Computed values

Q: What does PBEsol give for Cu3Pd3In2SnSb (space group Pm)?
A: The mean atomic volume is 17.6 Å^3/atom.

Q: What does r2SCAN give for CaIn2SiO6 (space group Cc) (at 6 GPa)?
A: The mean atomic volume is 12.4 Å^3/atom.

Task: estimate the SevenNet-l3i5 (machine-learned potential) result for hexagonal GeNi7 (space group P-6m2) ((0001) biaxial strain, ε = +3.6%).
Answer: strain energy Es 28.06 meV/atom and average in-plane normal stress (+ tensile, − compressive) 10.39 GPa

Task: estimate the PET-OMat-S (machine-learned potential) result for tetragonal Fe2InS2 (space group I4/mmm).
Answer: formation energy per atom -0.36 eV/atom